Computed values

Formula	Symmetry	Case	Method	Remark	m_e* [m₀]	experiment
BaAl₂SnO₆	R32, no. 155	-	DFT-PBEsol	doubtful: the gap is so narrow that the bands may be inverted	0.19	-
Al6Sb5As	Pm	+3% uniaxial strain along [100], other dimensions held	DFT-PBEsol	-	0.10	-
BaPbSn₂O₆	Amm2, no. 38	-	DFT (r2SCAN)	-	0.25	-
calcite-type scandium orthoborate	-	-	BLYP	-	1.57	-
MgZnAl₄O₈	F-43m, no. 216	-	DFT-PBEsol	-	0.36	-
silicon(IV) oxide	P2₁3, no. 198	-	SCAN	-	0.53	SiO2 (amorphous): electron mass = 0.5 m_e (film, tunnelling effective mass, thermally grown thin oxide, Fowler-Nordheim tunnelling)
SnGeSe2	Pmc21	+0.5% biaxial strain in the (001) plane	DFT (LDA)	doubtful	0.27	-
Ge3Si11	Imm2	-	r2SCAN+rVV10	-	0.28	-
GaAl₃N₄	P-4m2, no. 115	-3.6% biaxial strain in the (110) plane	DFT-PBEsol	-	0.37	-
Al6P2As3Sb	Cm	-0.8% uniaxial strain along [001]	PBE+D3(BJ)	-	0.18	-
rhombohedral potassium metaniobate	R3m, no. 160	+2% biaxial strain in the (0001) plane	DFT (LDA)	-	0.64	-
Sc₇InN₈	R-3m, no. 166	+2.25% shear strain between [0001] and [1-100]	DFT-PBE	doubtful: the gap is so narrow that the bands may be inverted	0.33	-
WMoSe₄	P-3m1, no. 164	at 1.5 GPa	DFT (LDA)	-	0.51	-
stannic selenide	-	2D sheet	DFT-PBEsol	-	0.31	-
Zn₂ScAl₃O₈	Cm, no. 8	-	revPBE	-	0.37	-
rutile nickel difluoride	-	-	DFT (LDA)	-	2.21	-